| Compound | Space group | Functional | Remark | Energy of mixing from Pb3SnS4 and Hg3SnS4 in the Cmmm structure [meV/atom] |
|---|---|---|---|---|
| Hg$_{2}$PbSnS$_{4}$ | Cmmm, orthorhombic | PBEsol | doubtful: the cell and its end members may not have kept one structure | 24.90 |